{"compound": "4H-SiC(10-10) surface", "space_group": "P63mc", "system": "H-terminated 5.3 Å slab", "method": "PBEsol", "E_vac − E_CBM [eV]": 2.05}
{"compound": "InBAl2N4", "space_group": "Pm", "method": "PBEsol", "calculated Eg [eV]": 2.24}